DFT results

Crystal; Symmetry; System; Theory; Remark; Result
Mn3FeCo2Ni6; Pmm2, No. 25; biaxial ε_∥ = +1%, (001) plane; MEAM (force field); -; "energy relative to the unstrained cell 2.153 meV/atom; mean in-plane stress, positive in tension 3.018 GPa"
Sc5SiSe4S; C2/m, No. 12; biaxial ε_∥ = -2%, (001) plane; r2SCAN; -; volume 21 Å³/atom
AuNi8CuSn2; P3m1, No. 156; -; r2SCAN; -; density of states within about 0.4 eV of the Fermi level 1.006 states/eV per atom
Mn5NiCu4; P3m1; -; PBEsol; "not the ground state; doubtful: the run may have ended in a false, metastable or unconverged electronic or spin state"; "spin polarisation near the Fermi level 5.48 %; largest spin moment on one atom 1.975 μB"